formula & space group & case & method & remark & E_form [eV] \\
\hline
Hf1 S3 Se1 Sn1 & P3m1 & neutral S vacancy defect (site 2 of 3), pure-element reservoirs, 24-atom supercell & r²SCAN+rVV10 & doubtful: it includes the strain energy of another functional's geometry & 4.57 \\
Cd1 Li1 Pt3 Zn3 & P-4m2 & neutral Zn vacancy defect (next to 4 Cd, 4 Pt and 4 Zn), pure-element reservoirs, 32-atom supercell & WC & doubtful: it includes the strain energy of another functional's geometry & 0.75 \\
Cs3 F1 Te1 & Pm-3m & neutral Te vacancy defect, pure-element reservoirs, 35-atom supercell & PET-MAD-S 1.6 (machine-learned potential) & - & 4.22 \\
211 MAX phase vanadium aluminum carbide & - & neutral antisite Al on the vanadium sublattice, pure-element reservoirs, 32-atom supercell & PET-OMAD-S (machine-learned potential) & - & 1.53 \\
LiOH (lithium hydroxide) & P4/nmm & neutral Li vacancy defect, pure-element reservoirs, 48-atom supercell & PBE+D3(BJ) & - & 5.11 \\
H2 O6 P2 Zr1 & - & neutral P vacancy defect in a sheet, pure-element reservoirs, 33-atom supercell & DFT-PBE & doubtful & 7.60 \\
α-quartz silica & - & neutral interstitial Li, O-rich environment, 27 atoms per supercell & DFT-PBE & doubtful: it includes the strain energy of another functional's geometry & 1.55 \\
antifluorite potassium oxide & - & neutral K vacancy defect, K-rich environment, 48 atoms per supercell & DFT-PBEsol & - & 1.65 \\
Cd4 S2 Se1 Te1 & Pm & neutral antisite Te on the Cd sublattice (next to 1 S, 1 Se and 2 Te), pure-element reservoirs, 32-atom supercell & DFT-r2SCAN & doubtful & 3.18 \\
ilmenite-type zinc metagermanate & - & neutral interstitial F, pure-element reservoirs, 40-atom supercell & DFT-PBEsol & - & 2.29 \\
C (carbon) & C2/m & neutral vacancy (site 2 of 2), pure-element reservoirs, 36-atom supercell & SCC-DFTB+LJ (tight binding) & doubtful: it includes the strain energy of another functional's geometry & 8.22 \\
Ag5CuSn2 & Pmm2 & neutral Ag vacancy (site 2 of 3), 32-atom cell, from the pure elements & SevenNet-l3i5 (machine-learned potential) & - & 0.31 \\